Computed values

With r2SCAN-D4//ωB97X-D3(BJ), we obtain for the WF4(SH)⁺ + F + 2e⁻ channel in electron ionization of gaseous WF5(SH) (remark: not checked against measurements) a thermochemical threshold energy at 0 K of 13.07 eV.
With optB88-vdW//r2SCAN+rVV10, we obtain for the reaction O-H* + MoO2Cl2 → O-MoO2Cl* + HCl at a full inhibitor layer of methanethiol (bound by MeSH + OH* → CH3S* + H2O; 4.5 per nm²), less one molecule per cell, on amorphous Al2O3 surface bearing 7.2 OH groups per nm² (cell footprint 1.11 nm²) (remark: not checked against measurements; an unconfirmed saddle; one patch of a glass that a learned potential made; the slab has a lower form) a transition-state energy (relative to the separated reactants) of -0.02 eV and an activation barrier (from the adsorbed state) of 1.35 eV.
With B2GP-PLYP-D3(BJ)//ωB97X-D3(BJ), we obtain for gaseous GeMeI (name: iodo(methyl)germanium) (remark: not checked against measurements) a vertical ionization energy of 8.62 eV, an adiabatic ionization energy of 8.36 eV and an adiabatic electron affinity of 1.25 eV.
Calculations on the reaction Ga* + 3 F* + 2 NH3(g) → Ga vacancy + GaF3(NH3)2(g) at a top Ga atom (originally bonded to 5 F) on 5-fold site on the GaF3(01-12) surface (simulation cell with a 2.01 nm² cross-section parallel to the surface) with rev-vdW-DF2//r2SCAN+rVV10 (remark: not checked against measurements) yield an overall reaction energy per atom removed of 1.31 eV.
Calculations on the band of the N-H stretch of weakly hydrogen-bonded NH2 bonded to Hf and Si (the lower in wavenumber of 2 such; one mode per cell) at the reacting site after the step N-HfCl3* + NH3 → N-HfCl2(NH2)* + HCl (earlier: HfCl4 binds at N-H and loses Cl as HCl) on β-Si3N4(0001) with 6.0 NH2 and 6.0 NH per nm² (1.5 nm² cell) with r2SCAN+rVV10 (remark: such values missed their lab check in r2SCAN+rVV10; the product may have lower forms) yield a harmonic wavenumber of 3365 cm-1 and a harmonic wavenumber with D in place of H of 2443 cm-1.
Calculations on a vacuum-separated HfO2 (100) slab containing 5 cation layers and constructed from the monoclinic structure (space group P21/c) (clean slab) with r2SCAN+rVV10 (remark: not checked against measurements) yield a surface stress along the cell's 5.18 Å edge (positive if tensile) of 1.95 N/m, a surface stress perpendicular to the cell's 5.18 Å edge (positive if tensile) of 1.83 N/m and a magnitude of the shear surface stress along the cell's 5.18 Å edge of 2.76 N/m.
With rev-vdW-DF2//r2SCAN+rVV10, we obtain for the reaction [C2H6N]* + HfCpCl3 → Cl* + [C2H6N]Hf(C5H5)Cl2 (HfCpCl3 = trichloro(cyclopentadienyl)hafnium) at a full inhibitor layer of bis(dimethylamino)dimethylsilane (bound by SiMe2(NMe2)2 → SiC4H12N* + C2H6N*; 1.3 per nm²) on pristine W(110) (cell footprint 1.48 nm²) (remark: not checked against measurements; the separated products may be too high) a reaction energy (from the separated reactants to the separated products) of -0.10 eV.
Calculations on F on C's site next to interstitial O in 4H-SiC (space group P63mc) (4H polytype, charge 0, spin 1/2, on the quasi-cubic site of C, about Cs symmetry, nucleus: Si with 4 C at 1.89 to 1.91 Å, 3.15 Å from the atom with the most spin) with PBEsol on HSE06 geometries (remark: probably depends on the cell's size; the isotropic part lacks core polarization) yield an isotropic ²⁹Si hyperfine coupling a of -99.7 MHz and an axial ²⁹Si hyperfine coupling b (A∥ = a + 2b) of -0.64 MHz.